{"compound": "AlRbSbH", "space_group": "R3m", "system": "V_Sb^{0} center, calculated in a cell of 32 atoms", "method": "r2SCAN", "computed widest DOS gap near the Fermi level EF [eV]": 0.244}